DFT results

Pb2SnO4 in I4/mmm by HSE06 → computed smallest valence-to-conduction band gap at the same k-point 3.158 eV